Computed values

Compound & Space group & Theory & Remark & Magnetization M [μ_B/atom] \\
\hline
Ba2In & Pnma & r2SCAN+rVV10 & the magnetic order is undecided & 0.11 \\